Simulation summary

SevenNet-l3i5 (machine-learned potential) run on Mg3Zn4O7 in R3m finished: bulk modulus = 125 GPa
PET-OMat-S (machine-learned potential) run on Pb1 Si7 in Pm finished: bulk modulus = 73 GPa